Computed values

Formula  Symmetry  System  experimental value  Method  Remark  Result
GaNaGe  #194  -  -  SevenNet-l3i5 (machine-learned potential)  without LO-TO splitting  highest-frequency Γ mode without LO–TO splitting 246 1/cm
SrCaCl2Br2  P-1  -  -  SevenNet-l3i5 (machine-learned potential)  -  vt (polycrystal) 1.704 km s⁻¹; elastic Debye temperature θD 178.7 K
Mn2ZrO6  #162  -  -  hybrid DFT (HSE06)  not the ground state; without LO-TO splitting  highest-frequency Γ mode without LO–TO splitting 781 1/cm
Sn2Ru  #140  -  -  r²SCAN-L  -  D(E) averaged from about 0.4 eV below to about 0.4 eV above EF 0.680 states/eV per atom
BSiSbN4  #146  -  -  WC  -  directional harmonic mean hole mass ⟨1/mh*⟩⁻¹ 1.367 m₀
CdGeBr6  #148  lattice parameters set to CdSiBr6 values  -  DFT (r2SCAN)  doubtful  static dielectric constant κ 16
Ge5Sn  #4  -  -  DFT (r2SCAN)  -  volume 23 A^3/atom
Ba2P  #225  -  -  DFT (PBEsol)  without LO-TO splitting  highest-frequency Γ mode without LO–TO splitting 189 1/cm
SnCoMnTi  #216  ε_biax = +3% in the (001) plane, all other strains zero  -  hybrid DFT (HSE06)  -  calculated minimum direct band gap 1.248 eV; strain-induced change in total energy 33.81 meV atom⁻¹; avg. in-plane stress (+ = tension) 12.46 GPa
Cu2Ca2SiGe  #187  -  -  hybrid DFT (HSE06)  doubtful: it relaxed to a cell whose proportions differ from the given one's by over 8%; without LO-TO splitting  highest-frequency Γ mode without LO–TO splitting 312 1/cm
In2GaTe3  P-3m1  -  -  PET-MAD-S 1.6 (machine-learned potential)  -  formation energy -0.3 eV/atom
In2CuPd3  #123  -  -  hybrid DFT (HSE06)  -  lowest Γ-point phonon frequency excluding acoustic modes (imaginary reported as negative) 72.98 1/cm
hafnium trisulphide (HfS3)  #11  -  highest zone-centre phonon = 524 cm⁻¹ (298 K, Ag mode, Raman)  DFT (LDA)  without LO-TO splitting  highest-frequency Γ mode without LO–TO splitting 489 1/cm
AlCd2LiSe4  #82  -  -  DFT (PBEsol)  -  average electron effective mass 0.16 m₀
Al4Pd2Cu  #65  -  -  DFT (PBEsol)  -  formation energy -0.6 eV/atom
Ge5C3  #121  -  -  PBEsol on HSE06 bands + SOC  doubtful: the k-mesh, or the interpolation on it, may be too coarse  hole mobility at room temperature averaged over x, y and z 576.2 cm² V⁻¹ s⁻¹; μh (⊥ c, 300 K) 611.2 cm² V⁻¹ s⁻¹; hole mobility along the c axis at room temperature 506.2 cm² V⁻¹ s⁻¹